First-principles data

SiO2 [P6322], Zn substituting for Si, 1 in 12 by GGA-PBEsol -> total magnetization of the cell 2 μ_B, largest single-site spin moment (m_max) 0.293 μ_B